Calculated properties

ScPt6Zn (No. 123)
functional: HSEsol
lowest optical phonon at the zone centre (negative if imaginary): 86.47 cm⁻¹

Cd2GeTe4 (No. 121)
functional: r²SCAN
theoretical smallest direct gap: 1.446 eV